crystal & symmetry & system & method & remark & result \\
\hline
trigonal Cs3Sb2Br9 & - & - & r²SCAN & - & ρ 4.18 g/cm³; formation energy with respect to competing phases -32 meV per atom; cohesive energy (E_coh) 2.72 eV/atom \\
CdIn2Se4 & I-42m, #121 & - & DD-RSH-CAM with spin-orbit coupling & - & theoretical difference between the lowest direct and fundamental band gaps (E_dir − E_g) in DD-RSH-CAM 0.00 eV \\
Re2RhPt8 & C2/m & interstitial O & r²SCAN & - & O–host binding energy for a single guest atom -1.23 eV; change in cell volume induced by one extra oxygen atom 12.3 Å3; total magnetic moment of the cell with one extra O atom relative to the pristine cell 0.00 μB \\
(100) Pd4Cu3Ge surface & I4/mmm, #139 & - & r²SCAN & - & work function φ 4.8 eV \\
BaNd4Se6 & Cmcm & - & r2SCAN+rVV10 & 4f moments left out & net magnetization 0.0 μB per atom \\
Ba2MnRuO6 & C2/m, #12 & - & HSE & - & maximum on-site magnetic moment 3.25 μB; magnetization 0.00 T; magnetic energy difference ΔE = E_other − E_FM (lowest-energy other order) -120 meV per magnetic atom \\
Ag2BeSiO4 & Pca21, #29 & - & HSE & - & theoretical band gap 2.3 eV \\
Hf2Se3 & Cc & - & r²SCAN & - & net magnetization 0.0 μB per atom \\
CrPt5 & Cmmm, #65 & - & r²SCAN & - & cell volume per atom 15 Å^3/atom \\
La4Au4O11(OH) & P1, #1 & - & r²SCAN & - & maximum on-site magnetic moment 0.39 μB; magnetization 0.00 T; magnetic energy difference ΔE = E_other − E_FM (lowest-energy other order) -1.5 meV per magnetic atom \\
CdAl2Se4 & Fd-3m, #227 & - & r²SCAN & - & shear elastic modulus 28.8 GPa; Young's modulus (Y) 76.1 GPa \\
La4ScTe5 & R-3m, #166 & - & r2SCAN+rVV10 & - & elongation of the Wulff shape 1.03; flatness of the equilibrium crystal shape 1; fraction of the Wulff shape covered by the predominant {hkl} family 94 %; mean surface energy of the equilibrium morphology 0.61 J m⁻²; E_form (5 nm NP) -1.539 eV/atom; particle sphericity from the Wulff construction 0.82 \\
HfZr2C3 & P-3m1, #164 & - & r²SCAN & - & ρ 8.53 g/cm³; formation energy with respect to competing phases 3 meV per atom; cohesive energy (E_coh) 7.79 eV/atom; D(E_F) 0.13 per eV per atom \\
SrCu2O4 & I41/a & - & r2SCAN+rVV10, harmonic & - & lowest zone-centre optical mode frequency calculated with r2SCAN (negative if imaginary) 146 cm^-1; highest Γ-point phonon frequency without LO-TO splitting (r2SCAN) 685 cm^-1; min. cell-doubling phonon freq. (r2SCAN, imaginary as negative) 76 cm^-1; r2SCAN imaginary soft-mode frequency (most negative value, 0 if none) 0 cm^-1; maximum phonon frequency (r2SCAN) 689 cm^-1; average phonon frequency ⟨ω⟩ calculated with r2SCAN 361 cm^-1 \\
Sr3ZnSn2 & Pnma, #62 & - & HSE & - & theoretical band gap 0.0 eV \\
TaWB2 & Amm2 & - & r²SCAN & - & elongation of the Wulff shape 1.03; flatness of the equilibrium crystal shape 1.01; fraction of the Wulff shape covered by the predominant {hkl} family 58.7 %; mean surface energy of the equilibrium morphology 2.91 J m⁻²; E_form (5 nm NP) -0.388 eV/atom; particle sphericity from the Wulff construction 0.92 \\
CuIn2S3I & Cm & (20-1) surface & r²SCAN & may be polar & specific surface energy 0.4 J m⁻² \\
BiSnTe3 & P-31m, #162 & - & r2SCAN+rVV10 & - & E_form -0.2 eV/atom \\
(105) Mn5B3 surface & I4/mcm, #140 & - & r²SCAN & - & specific surface energy 2.5 J m⁻² \\
MgPt2Al & Fm-3m, #225 & - & r²SCAN & - & cell volume per atom 15 Å^3/atom \\
(001) Li4Ge5O12 surface & P-1, #2 & atoms: as cut & r2SCAN+rVV10 & - & ionisation potential from a semi-local functional 7.38 eV; electron affinity (semilocal DFT) 3.49 eV \\
CaZn2As2 & P-3m1, #164 & - & HSE & - & theoretical band gap 1.3 eV \\
Hg3BeS4 & I-42m & - & GGA-PBEsol & - & shear elastic modulus 23 GPa; Young's modulus (Y) 62 GPa \\
Lu2MoO6 & C2/c, #15 & - & HSE06 with spin-orbit coupling & - & theoretical band gap 3.2 eV \\
Cs4Sc3GaP8S28 & C2, #5 & - & HSEsol & - & cell volume per atom 26 Å^3/atom \\
CoIn3 & P42/mnm, #136 & - & r²SCAN & - & ρ 8.17 g/cm³; cohesive energy (E_coh) 2.99 eV/atom; D(E_F) 0.23 per eV per atom \\
(211) L12-ordered NiPd3 surface & - & - & r²SCAN & - & work function φ 4.8 eV \\
wurtzite CdTe & - & - & the study of doping limits (r2SCAN, against HSE06's band edges) & - & E_C − E_F at the n-type doping limit -0.39 eV; p-type pinning energy relative to the VBM -0.37 eV; lower of the two doping limits, each measured into the gap from its band edge -0.39 eV \\
Pt5Ge2 & C2/c & (100) surface & RPBE & on (100), next to Ge and Pt & activation barrier E_a for dissociating gaseous O2 on the surface, calculated with the RPBE functional 0.60 eV; RPBE transition-state energy for O2 dissociation 0.59 eV; RPBE energy of O2 fragments coadsorbed on neighboring sites -1.39 eV \\
CdAu2SnSe4 & I-42m & - & r2SCAN+rVV10 & - & net magnetization 0.0 μB per atom \\
Ni4GeAs & Pnma, #62 & - & r²SCAN & - & theoretical band gap 0.0 eV \\
Ga10Si2O19 & Pm, #6 & - & DD-r2SCANH with spin-orbit coupling & - & theoretical band gap 6.3 eV \\